First-principles data

Calculations on NbSbCl (R3m, rhombohedral) with PBE+D3(BJ) yield a volume per atom of 22.2 Å^3/atom. Calculations on AuAg3 (P63/mmc) with GGA-PBE yield a formation enthalpy of -0.04 eV/atom. Calculations on MnCd2SeTe2 (Imm2, orthorhombic) (under biaxial strain of -3% in the (001) plane, other dimensions fixed) with GGA-PBEsol yield a magnetization M of 0.83 μ_B/atom. Calculations on MnCoB (manganese cobalt boride) (Fmmm, orthorhombic) with revPBE (remark: doubtful: it includes the strain energy of another functional's geometry) yield a formation enthalpy of -0.30 eV/atom.